- gaseous V(O)H3⁻, doublet, anion of: trihydridooxovanadium: ωB97X-D3(BJ) Hirshfeld charge of the vanadium atom 0.09 e, Hirshfeld charge of the oxygen atom -0.44 e, least positive hydrogen partial atomic charge (Hirshfeld) -0.23 e, maximum H partial atomic charge (Hirshfeld) -0.20 e, Hirshfeld spin population on the V atom 1.04, Hirshfeld spin population on the O atom -0.06
- •Al≡N3 center near the Si3N4 interface with polar Al0.25Ga0.75N surfaces, in Al0.25Ga0.75N, 0.7 Å from the metal-polar Al0.25Ga0.75N(0001)/Si3N4 interface (no. 1): HSE06 (remark: one site in one model; this method missed its lab check) Fermi contact coupling of 27Al at the atom carrying the most spin, charge state 0 624.6 MHz
- reaction MoO2I2(g) + H2O(g) → Mo(s) + 3/2 O2(g) + 2 HI(g): rev-vdW-DF2 (remark: this method missed its lab check, putting depositions too far uphill) electronic contribution to the reaction energy 7.85 eV, ΔG_rxn (200 °C, each gas at 1 bar) 6.70 eV, ΔG_rxn (300 °C, each gas at 1 bar) 6.52 eV, ΔG_rxn (400 °C, each gas at 1 bar) 6.33 eV
- aqueous cleavage of the In-O bond of In(OH)2(H2O)-OSn(OH)3 (a cluster model of an oxide of In, Ga, Zn or Sn, such as IGZO or ITO) by oxalic acid, with 3 extra explicit water molecules and 1 M etchant, route where the new group first attaches to the metal: r2SCAN-D4/SMD//B3LYP-D4 (remark: this method missed its lab check; includes the metal's uptake of water; the metal may hold too few waters; forms with a further bridge, which can be much lower, were left out) G(reactant complex) − G(separated reactants) at 25 °C -18.3 kJ mol⁻¹, activation free energy from the separated reactants to the first transition state (In–O bond formation) at 25 °C 23.6 kJ mol⁻¹, ΔG(INT1) at 25 °C relative to separated reactants (scissile bond intact, incoming non-water ligand coordinated to the metal) -66.2 kJ mol⁻¹, ΔG(IM2) relative to isolated reactants (bond unbroken, new metal-bound group other than H₂O, T = 25 °C) -89.9 kJ mol⁻¹, ΔG(separated reactants → In-O cleavage TS3) at 25 °C -31.7 kJ mol⁻¹, ΔG_PC relative to isolated reactants (T = 25 °C) -38.9 kJ mol⁻¹
- decomposition step of surface-bound cyclic C(CHCH3)CHCHCHCH to cyclic C(CHCH2)CHCHCHCH plus adsorbed H on Ru(0001): optB88-vdW//rev-vdW-DF2 (remark: not checked against measurements) reaction energy relative to isolated adsorbed species, without coadsorbate interactions -0.26 eV
- SiH2Br2* → SiHBr2* + H* on the Si-terminated TaSi2(10-12) surface: optB88-vdW//rev-vdW-DF2 (remark: not checked against measurements) reaction energy relative to isolated adsorbed species, without coadsorbate interactions -0.45 eV
- clean W(110) surface, MoCl5 adsorbed on a full inhibitor layer of trichloro(propyl)silane (bound by Si(nPr)Cl3 → SiC3H7* + 3 Cl*; 1.3 per nm²), less one molecule per cell,, surface cell area 1.48 nm²: rev-vdW-DF2//r2SCAN+rVV10 (remark: not checked against measurements; the inhibitors move aside, over an unknown barrier) molecular E_ads, negative for exothermic adsorption -6.16 eV
- RbC8 (Fddd), r2SCAN structure, axes a < b < c: HSE06 a-axis ρ₀λ figure of merit in the constant-mean-free-path approximation 15.9 ×10⁻¹⁶ Ω m², ρ₀λ product along b (constant mean free path approximation) 15.7 ×10⁻¹⁶ Ω m², ρλ along the c axis at constant λ 178 ×10⁻¹⁶ Ω m², resistivity-mean free path product ρλ in the constant-λ approximation (from the orientationally averaged conductivity) 22.7 ×10⁻¹⁶ Ω m²
- dissociative electron ionisation of isolated ZrCl(NH2) (products: ZrCl, NH2⁺, 2 e⁻): ωB97M-V//ωB97X-D3(BJ) (remark: not checked against measurements; a ground state's spin is unsure) thermochemical reaction threshold ΔE(0 K) 15.56 eV
- amorphous oxide with a metal composition of In:Ga:Zn = 2:1:3, O atom (bonded to 2 In, 1 Ga and 1 Zn; 3.40 Å from the defect) at an O vacancy holding one H (charge -1; as H on metal; the missing O was bonded to 2 In and 1 Zn; nearest metals Zn at 1.8 Å, In at 2.1 Å, In at 2.3 Å, In at 3.3 Å and In at 3.4 Å): HSE06 on r2SCAN geometries (remark: such values missed their lab check; a learned potential made the glass; metals trap two of the electrons, and in HSE06 such forms are almost never as stable as charge +1; includes a lasting rearrangement of the glass) ¹⁷O NMR quadrupolar coupling parameter C_Q 4.08 MHz
- Ta-terminated rock-salt TaN(111) / MnP-type NiSi(010) junction, stacking from bottom to top, 10:3 coincidence cell, strain ≤ 1.7%, close-packed rows rotated by 7° from one crystal to the next: r2SCAN (remark: this method missed its lab check; an idealized interface; a lower structure may exist) work of adhesion between TaN (bottom) and NiSi (top) 4.23 J/m²
- OCHNCH(O)CO(a) → OCHNCHCO(a) + O(a) on the Cu(111) facet: harmonic transition-state theory on r2SCAN+rVV10//rev-vdW-DF2 (remark: the same calculation in rev-vdW-DF2 missed its lab check on barriers) log₁₀ of the forward rate constant k_f (s⁻¹) at 200 °C 4.6, log₁₀ of the forward rate constant k_f (s⁻¹) at 300 °C 6.0, log₁₀ of the forward rate constant k_f (s⁻¹) at 400 °C 6.9, 300 °C reverse rate constant per site at unit coverages, log10(k/s⁻¹) 6.9
- solid Zr(C11H19O4)2(NEt2)2 (C11H19O4 has SMILES CC(C)(C)OC(=O)C=C([O-])OC(C)(C)C), ordered model of a disordered molecular solid, space group P-1, 4 formula units in the primitive cell, assumed isostructural with the hafnium analog: r2SCAN+rVV10//rev-vdW-DF2 (remark: the same calculation in rev-vdW-DF2 missed its lab check on differences between like compounds) ΔE_sub (static, no vibrations) 176.2 kJ mol⁻¹, ΔH_sub(298 K) estimated as ΔE_static − 2RT 171.2 kJ mol⁻¹
- hydrogenated amorphous silicon carbon nitride (SiCN:H) with 39 at.% H (model composition Si36N22C28H54), one triplet O2 molecule, at the bottleneck of one simulation cell, centered 2.02 Å from the nearest atom of the unperturbed glass, shortest guest–host contact O···H 2.09 Å: r2SCAN on r2SCAN+rVV10 geometries (remark: not checked against measurements; the glass is a bond-switching model; the search can miss sites where the gas takes an electron or reacts) activation energy for permeation, from the gas phase to the top of the easiest path through the glass 0.44 eV, overall diffusion barrier along the optimal minimum-energy path (MEP) through the glass, referenced to the lowest-energy site 0.42 eV
- the reaction Rh(CH2CHCH2)3* + O* → Rh(CH2CHCH2)2* + CH2CHCH2O* on Rh(111) precovered with 10.2 O per nm², 1.57 nm² cell: harmonic transition-state theory on optB88-vdW//rev-vdW-DF2 (remark: the same calculation in rev-vdW-DF2 missed its lab check on clean surfaces' barriers; only an estimate, as no saddle converged; may be too fast, as any rise to the separated fragments isn't counted) base-10 logarithm of the per-site forward rate constant in s⁻¹ at 200 °C and unit coverages 3.4, base-10 logarithm of the per-site forward rate constant in s⁻¹ at 300 °C and unit coverages 5.1, base-10 logarithm of the per-site forward rate constant in s⁻¹ at 400 °C and unit coverages 6.4
- (3-dimethylaminopropyl)dimethylindium adsorbed on fluorinated bixbyite In2O3(111), with 10.1 F per nm², associative (non-dissociative) adsorption at 0.56 nm⁻²: HSE06-D3//r2SCAN+rVV10 (remark: not checked against measurements; partly dissociated, with a bond stretched by over 18%; one of several forms of this termination; a bond of the surface opens) E_slab+ads − E_slab − E_ads,free -2.53 eV
- vacancy-compensated B-doped Pca2₁ HfO2, B on 12.5% of cation sites and vacancies on 3.12% of O sites, 0 GPa, Hf28B4O62 quasirandom supercell, single configuration: r2SCAN+rVV10 (remark: not checked against measurements) ε_∞ (mean) 4.40
- Al/Rh-terminated RhAl(110) with one Rh atom 4.3 Å below the surface replaced by As: RPBE on rescaled rev-vdW-DF2 geometries (remark: the same calculation in rev-vdW-DF2 missed its lab check on pure metals) substitutional incorporation energy (As source: gaseous AsH3 minus 3/2 H2, Rh sink: crystalline Rh) 3.43 eV
- α-Al2O3 (R-3c), C on Al's site next to N on O's site, charge +1, spin 1/2, about C1 symmetry, nucleus: O with 4 Al at 1.83 to 1.97 Å, 2.66 Å from the atom with the most spin: PBEsol on HSE06 geometries (remark: this charge is never the stable one) isotropic part of the ¹⁷O hyperfine tensor -4.62 MHz, axial component of the ¹⁷O hyperfine tensor, (A∥ − A_iso)/2 -6.08 MHz, ¹⁷O quadrupole coupling constant 2.19 MHz, integrated spin magnetization in the atom's Voronoi volume 0.036 electrons
- α-cristobalite SiO2(101) surface with 4.9 single silanol groups per nm², O atom (in C3H11HfO3Si; bonded to H and Hf; accepting an H bond from O; one of 2 alike) of the adsorbed product of the step Hf-O-H* + SiMe3(NMe2) → Hf-O-SiMe3* + HNMe2 (earlier: HfCl4 binds at O-H and loses Cl as HCl, then H2O replaces the grafted group's Cl with OH, releasing HCl (three times)), coverage 0.61 × 10¹⁴ cm⁻²: PBEsol ΔSCF on r2SCAN+rVV10 geometries (remark: its lab check passed, but had no case like this; the product may have lower forms) binding energy E_b of the oxygen 1s level with respect to the vacuum level of the surface without adsorbates (calibrated to one measured line) 537.66 eV, oxygen 1s core-electron binding energy shift (ΔCEBE) from the same level in the substrate -0.29 eV
- amorphous oxide with a metal composition of In:Ga:Zn = 1:3:2, O atom (bonded to 1 In, 1 Ga and 1 Zn; to 1 In, 1 Ga and 2 Zn without the defect; 2.53 Å from the defect) at an O vacancy holding one H (charge +1; as H on metal; the missing O was bonded to 2 In, 1 Ga and 1 Zn; nearest metals In at 2.1 Å, In at 2.2 Å, Ga at 2.2 Å, Zn at 2.6 Å and Zn at 3.6 Å): r2SCAN (remark: such values missed their lab check; a learned potential made the glass) ¹⁷O NMR quadrupolar coupling parameter C_Q 4.16 MHz, asymmetry η_Q of the quadrupole coupling tensor 0.40
- a-InGaZnO4 obtained at a quenching rate of 270 K ps⁻¹, O atom (bonded to 2 In, 1 Ga and 1 Zn; to 1 In, 1 Ga and 1 Zn without the defect; 3.87 Å from the defect) at an O vacancy (charge +2; the missing O was bonded to 1 In, 1 Ga and 2 Zn; nearest metals Ga at 2.2 Å, In at 2.4 Å, Zn at 2.7 Å, Zn at 2.9 Å and Ga at 3.3 Å): r2SCAN (remark: not checked against measurements; a learned potential made the glass; without the cell's charged background, about 0.2 eV higher per unit of positive charge; with the core hole its sign may differ) initial-state O 1s core-level binding energy shift relative to the O average in the defect-free film 0.54 eV, initial-state chemical shift of the O 1s XPS binding energy from the same atom's defect-free value 0.56 eV
- HCl-induced splitting of Si(OH)2F-OSi(OH)3 (SiO2 model cluster) at its Si–O bond under aqueous conditions, associative reaction path, 1 M etchant as a preformed complex, 3 added explicit waters: ωB97M-V/SMD//B3LYP-D4 (remark: this method missed its lab check; the change with temperature is unreliable) Gibbs free energy barrier at 80 °C (largest rise from the reactants or any preceding minimum) 90.6 kJ mol⁻¹, base-10 logarithm of the per-bond Eyring rate in s⁻¹ at 80 °C and a pre-associated etchant concentration of 1 mol L⁻¹ -0.5
- cubic BN, point defect H_i, 1 × 10²⁰ cm⁻³ neutral defects, each with 1 unpaired spin: r2SCAN + T-matrix and Boltzmann transport (remark: this method missed its lab check; leaves out scattering by the defect's spin or reorientation) κ_lat(200 K) 1080 W m⁻¹ K⁻¹, κ_lat(400 K) 408 W m⁻¹ K⁻¹, κ_lat(600 K) 309 W m⁻¹ K⁻¹